DFT results

[band alignment (HSE06, as a correction to r2SCAN)] PrLuO3 (space group Pnma), (100) surface (remark: about 0.3 eV more on a face of like energy; 4f levels left out): HSE06 valence band offset (hole barrier) from GaAs = 1.29 eV, lower of the electron and hole barriers from GaAs (HSE06, most stable facet) = 1.29 eV